Simulation summary

LaSn2 (Cmmm), axes a < c < b | r²SCAN | lattice parameter a 4.516 Å | b 16.950 Å | c lattice constant 4.661 Å
w-AlN:Cr with Cr at 33.3% of cation sites, stress-free, one quasi-random Al32Cr16N48 cell | HSE06 (remark: not checked against measurements) | lattice parameter a 3.194 Å | c-axis lattice constant 4.835 Å
rock salt ZnO with uncompensated vacancies on 2.08% of the O sites, stress-free, Zn48O47 cell | r2SCAN+rVV10 (remark: not checked against measurements) | lattice parameter a 4.252 Å
layered hexagonal (held flat) GaN with B on 16.7% of the cation sites, clamped to the wurtzite phase's (0001) plane at +2% biaxial strain, one quasi-random Ga40B8N48 cell | PBEsol (remark: not checked against measurements) | lattice parameter a 3.135 Å | c-axis lattice constant 5.124 Å
Gd–Ge co-doped polar o-phase HfO2 (Pca2_1) with Gd on 12.5% and Ge on 6.25% of cation sites, compensated by vacancies on 3.12% of O sites, stress-free, one quasi-random Hf26Gd4Ge2O62 cell | r²SCAN (remark: not checked against measurements) | lattice parameter a 5.256 Å | lattice parameter b 5.096 Å | c-axis lattice constant 5.115 Å
wurtzite ZnO with 4.17% uncompensated vacancies on the oxygen sublattice, stress-free, Zn48O46 cell | LDA (remark: not checked against measurements) | lattice parameter a 3.167 Å | c-axis lattice constant 5.107 Å
cubic zinc-blende AlN with 8.33% of the cations substituted by Gd, stress-free, one quasi-random Al44Gd4N48 cell | r2SCAN+rVV10 (remark: not checked against measurements) | lattice parameter a 4.443 Å
wurtzite AlN with Mg on 16.7% of the cation sites and Ti on 16.7% of the cation sites, (0001) film at -1% biaxial strain, one quasi-random Al32Mg8Ti8N48 cell | r2SCAN+rVV10 (remark: not checked against measurements) | lattice parameter a 3.154 Å | c-axis lattice constant 5.050 Å